According to PBEsol+D3(BJ), Ag2GaBSSe3 (P1, #1) (-1% biaxial strain in the (001) plane) has a V/N of 19.7 Å3/atom.
At the PET-OMAD-S (machine-learned potential) level, BeZnTe2 (P-4m2) (+1.5% uniaxial strain along [001]) shows a V/N of 25.1 Å3/atom.
At the r²SCAN level, AlGaSb2O8 (P2) shows a V/N of 10.3 Å3/atom.
According to rev-vdW-DF2, NaZnSeH (R-3m, #166) (-1.5% biaxial strain in the (11-20) plane) has a V/N of 18.4 Å3/atom.